DFT results

compound, space group, theory, energy of formation [eV per atom]
Bi3SrBa3LiO12, R-3m, MACE-MPA-0+D3(BJ) (machine-learned potential), -2.02